First-principles data

We ran transition-state theory on r²SCAN+rVV10 on one NH3 molecule in amorphous SiO2 of ordinary density, built by bond switching (at one cell's bottleneck, in a ring of 8 Si and 8 O atoms, centred 1.9 Å from the nearest atom of the undisturbed glass, closest contact N to Si 2.04 Å) (remark: not checked against measurements; the glass is a bond-switching model; uncertain by an order of magnitude or more; a real film may be far more permeable) and found that its log10 of the permeability in mol/(m s Pa) (that cell's, dilute gas, 200 °C) is -21.5, its log10 of the permeability in mol/(m s Pa) (that cell's, dilute gas, 400 °C) is -19.7 and its log10 of the permeability in mol/(m s Pa) (that cell's, dilute gas, 900 °C) is -17.8.